FrYS2 in R-3m, #166 was studied in r2SCAN+SOC, where its cell volume per atom equals 29.9 Å³ per atom.
a pyrite-type GeN2(001) slab (thickness t = 7.0 Å) was studied in HISS, where its calculated minimum direct band gap equals 3.351 eV.
Within HSE06 hybrid DFT, a HfGeSe(100) slab in P4/nmm, #129 (thickness t = 11.1 Å) (remark: doubtful: the gap is so narrow that the bands may be crossed or inverted) is found to have a calculated minimum direct band gap of 0.167 eV.
Within r2SCAN meta-GGA, a neutral As-site vacancy in Pt5TlAs in P4/mmm, #123 (28-atom supercell, elemental reference states) is found to have an E_form of 3.04 eV.